Compound; Symmetry; Functional; Result
MnCo2Zn4; R-3m; GAM; magnetic moment per atom 0.87 Bohr magnetons per atom
AlWN3; Ama2; r²SCAN; εs 9.5